Computed values

Compound	Symmetry	Method	Remark	Result
magnesium imide	P6/m	r²SCAN	-	static permittivity 6.7
MnPdAsO6	C2/c	r2SCAN+U	without LO-TO splitting	top optical phonon 691 cm⁻¹